Calculated properties

Q: What does an optimally tuned hybrid (PBE-based) give for Sr2ZnO2Cl2 in I4/mmm?
A: The tuned share of exact exchange at short range is 24.5 % and the spread of the Wannier function that it's tuned on is 1.31 Å².

Task: estimate the an optimally tuned hybrid (PBE-based) result for smithsonite (zinc(II) carbonate).
Answer: tuned share of exact exchange at short range 31.5 % and spread of the Wannier function that it's tuned on 0.98 Å²

Q: What does an optimally tuned hybrid (PBE-based) give for NbS<sub>2</sub>I<sub>2</sub> in P-1?
A: The tuned share of exact exchange at short range is 8.5 % and the spread of the Wannier function that it's tuned on is 3.26 Å².

Q: What does an optimally tuned hybrid (PBE-based) give for SnThCl<sub>6</sub> in P-6?
A: The tuned share of exact exchange at short range is 37.5 % and the spread of the Wannier function that it's tuned on is 2.35 Å².

Q: What does an optimally tuned hybrid (PBE-based) give for Cs2Li3InO4 in Ibam?
A: The tuned share of exact exchange at short range is 25.6 % and the spread of the Wannier function that it's tuned on is 1.35 Å².

Task: estimate the an optimally tuned hybrid (PBE-based) result for La<sub>3</sub>Sr<sub>2</sub>H<sub>13</sub> in C2.
Answer: tuned share of exact exchange at short range 22.9 % and spread of the Wannier function that it's tuned on 2.54 Å²

Task: estimate the an optimally tuned hybrid (PBE-based) result for ReLiO<sub>2</sub>F<sub>4</sub> in P-42<sub>1</sub>m.
Answer: tuned share of exact exchange at short range 29.5 % and spread of the Wannier function that it's tuned on 3.60 Å²

Task: estimate the an optimally tuned hybrid (PBE-based) result for vacancy-ordered double perovskite cesium hexabromohafnate.
Answer: tuned share of exact exchange at short range 44.9 % and spread of the Wannier function that it's tuned on 2.04 Å²

Task: estimate the an optimally tuned hybrid (PBE-based) result for K2NiF4-type distrontium titanate.
Answer: tuned share of exact exchange at short range 23.2 % and spread of the Wannier function that it's tuned on 1.32 Å²

Task: estimate the an optimally tuned hybrid (PBE-based) result for InTl<sub>2</sub>KCl<sub>4</sub> in Imm2.
Answer: tuned share of exact exchange at short range 46.4 % and spread of the Wannier function that it's tuned on 2.47 Å²

Task: estimate the an optimally tuned hybrid (PBE-based) result for orthorhombic lanthanum gallium oxide in Pnma.
Answer: tuned share of exact exchange at short range 24.5 % and spread of the Wannier function that it's tuned on 1.46 Å²

Task: estimate the an optimally tuned hybrid (PBE-based) result for InHf2SbO8 in C2/m.
Answer: tuned share of exact exchange at short range 26.4 % and spread of the Wannier function that it's tuned on 1.06 Å²

Task: estimate the an optimally tuned hybrid (PBE-based) result for CaOHI in Pnma.
Answer: tuned share of exact exchange at short range 48.9 % and spread of the Wannier function that it's tuned on 2.39 Å²

Task: estimate the an optimally tuned hybrid (PBE-based) result for yttrium sulfofluoride in P6<sub>3</sub>mc.
Answer: tuned share of exact exchange at short range 36.1 % and spread of the Wannier function that it's tuned on 2.17 Å²

Task: estimate the an optimally tuned hybrid (PBE-based) result for BIBO (BIBO).
Answer: tuned share of exact exchange at short range 28.7 % and spread of the Wannier function that it's tuned on 0.91 Å²

Task: estimate the an optimally tuned hybrid (PBE-based) result for ilmenite-type TlSbO3 in R-3.
Answer: tuned share of exact exchange at short range 48.4 % and spread of the Wannier function that it's tuned on 2.72 Å²

Task: estimate the an optimally tuned hybrid (PBE-based) result for TlOCl in R-3m.
Answer: tuned share of exact exchange at short range 30.3 % and spread of the Wannier function that it's tuned on 1.81 Å²

Task: estimate the an optimally tuned hybrid (PBE-based) result for ThTeF<sub>2</sub> in Pmmn.
Answer: tuned share of exact exchange at short range 29.3 % and spread of the Wannier function that it's tuned on 4.06 Å²

Q: What does an optimally tuned hybrid (PBE-based) give for YLiTe<sub>2</sub> in I4<sub>1</sub>/amd?
A: The tuned share of exact exchange at short range is 36.1 % and the spread of the Wannier function that it's tuned on is 3.20 Å².

Task: estimate the an optimally tuned hybrid (PBE-based) result for ordered Mg<sub>0.75</sub>Zn<sub>0.25</sub>O in Pm-3m.
Answer: tuned share of exact exchange at short range 34.5 % and spread of the Wannier function that it's tuned on 0.90 Å²

Task: estimate the an optimally tuned hybrid (PBE-based) result for LiKTe in P4/nmm.
Answer: tuned share of exact exchange at short range 46.5 % and spread of the Wannier function that it's tuned on 2.93 Å²

Q: What does an optimally tuned hybrid (PBE-based) give for K3TlI4 in Pm-3m?
A: The tuned share of exact exchange at short range is 49.9 % and the spread of the Wannier function that it's tuned on is 4.66 Å².

Task: estimate the an optimally tuned hybrid (PBE-based) result for half-Heusler RhZrSb.
Answer: tuned share of exact exchange at short range 15.9 % and spread of the Wannier function that it's tuned on 4.74 Å²

Q: What does an optimally tuned hybrid (PBE-based) give for Ba(OH)I in Pnma?
A: The tuned share of exact exchange at short range is 49.1 % and the spread of the Wannier function that it's tuned on is 2.73 Å².

Q: What does an optimally tuned hybrid (PBE-based) give for rock-salt BaO in Fm-3m?
A: The tuned share of exact exchange at short range is 22.8 % and the spread of the Wannier function that it's tuned on is 1.78 Å².

Q: What does an optimally tuned hybrid (PBE-based) give for NaLiBa2H6 in Fm-3m?
A: The tuned share of exact exchange at short range is 36.8 % and the spread of the Wannier function that it's tuned on is 1.92 Å².